Simulation summary

| crystal | space group | case | theory | average outward displacement of the defect's nearest neighbors [Å] | largest host-atom relaxation distance [Å] |
|---|---|---|---|---|---|
| Ti3Pt3GeSi2 | Imm2, no. 44 | neutral V(Ti) defect (site 1 of 2), 36-atom supercell | r2SCAN meta-GGA | -0.071 | 0.149 |
| MgZn3STe3 | Amm2 | neutral S vacancy, 32-atom cell | r2SCAN meta-GGA | 0.162 | 1.168 |
| Li2VF6 | P4_2/mnm, no. 136 | neutral Vac(Li) defect, 36-atom supercell | r2SCAN meta-GGA | 0.087 | 0.160 |
| B4P3As | Amm2 | neutral B vacancy (next to 1 As and 3 P), 32-atom cell | r2SCAN meta-GGA | 0.048 | 0.137 |